DFT-LDA run on Hf2Al (space group No. 140), constrained to the Hf2Si lattice finished: electronic DOS in a window of about ±0.2 eV centered on the Fermi energy = 1.003 states/eV per atom